Computed values

| formula | system | theory | remark | E_a (from the adsorbed state) [eV] | transition-state energy relative to the separated reactants [eV] | activation energy of the reverse reaction starting from the adsorbed products [eV] | overall reaction barrier, taken as the greatest climb from any state to a later one on the energy profile including desorption [eV] |
|---|---|---|---|---|---|---|---|
| silicon (100) surface in the 2×1 reconstruction with one hydrogen atom at each end of every dimer | etch step (*Si)2(*SiH)Si• + PF5(g) → (*Si)2(*SiH)SiF + PF4(g) (the dangling bond taking F from PF5), 1.18 nm² surface cell | r2SCAN+rVV10 | this method missed its lab check on barriers; other bonds change too; semilocal DFT tends to lower or remove radicals' barriers | 0.43 | 0.04 | 0.65 | 0.43 |